First-principles data

According to r2SCAN+rVV10, an adsorbed manganese cluster of 6 atoms on clean TiN(100) (energetically best mounded or standing shape) has a d_min(Mn-Mn) in the cluster of 2.56 angstrom, a minimum distance to surface N atoms of 1.98 angstrom, a Bader net charge on the supported cluster (positive = electron-deficient) of 0.82 e, a total Hirshfeld spin moment of the cluster of 7.9 μ_B and a metal–support adhesion energy of the whole cluster, with the free cluster held in its adsorbed shape (positive if bound) of 8.95 eV.